According to r²SCAN, Ag$_{2}$Ca$_{3}$Si$_{4}$ [No. 12] has an interband ε2 (0.5 eV) of 12, an interband ε2 (0.75 eV) of 11, an interband ε2 (1 eV) of 15, an interband ε2 (1.25 eV) of 12, an interband ε2 (1.5 eV) of 10 and an interband ε2 (2 eV) of 13.
At the r²SCAN level, Ga$_{3}$Ti$_{3}$Sc [No. 176] shows a calculated band gap of 0.00 eV.
According to r²SCAN, Sc$_{3}$BiK$_{4}$O$_{8}$ [No. 166] has an energy of formation of -2.58 eV/atom.
According to r²SCAN+rVV10, C$_{26}$H$_{28}$Cl$_{2}$CuN$_{4}$O$_{8}$ [No. 2] has a mean Bader basin volume (N) of 10.8 Å³, a mean Bader basin volume (H) of 5.5 Å³, a mean Bader basin volume (Cu) of 12.1 Å³, a mean Bader basin volume (C) of 8.5 Å³, a mean Bader basin volume (O) of 16.0 Å³ and a mean Bader basin volume (Cl) of 33.8 Å³.